Computed values

linear response in r2SCAN run on TiNb2C3 (space group I41/amd) finished: electron-phonon mass enhancement parameter λ = 0.64
a learned potential, on a structure that the potential relaxed and DFT didn't run on ScTa2S6 (space group P-31m) finished: MLIP-relaxed volume (no DFT relaxation) = 20.10 Å³/atom, MLFF formation energy E_form of the MLFF-optimised structure without DFT re-optimisation = -1.366 eV atom⁻¹, ML-potential decomposition energy (negative if stable, structure relaxed by the potential and not by DFT) = 50 meV per atom